DFT results

1. Zn₂NiSi [I4̄m2]: DFT (PBEsol) compression modulus 139 GPa
2. AlAgTeSe [I2₁2₁2₁]: PET-MAD-S 1.6+D3(BJ) (machine-learned potential) compression modulus 51 GPa
3. VWTa₂C₂ [Pm]: PET-OMat-S (machine-learned potential) compression modulus 246 GPa
4. ZrSrSO₆ [P312]: MACE-MPA-0 (machine-learned potential) compression modulus 96 GPa
5. YSr₂SbO₆ [C2/m]: MACE-MPA-0 (machine-learned potential) compression modulus 129 GPa
6. Ir₂MoHf₃ [Cmmm]: DFT (PBEsol) compression modulus 212 GPa
7. MnCN2 [P-6m2]: DFT (r2SCAN) compression modulus 104 GPa
8. HgNa₂K₂As₂ [R3̄m]: DFT (LDA) compression modulus 22 GPa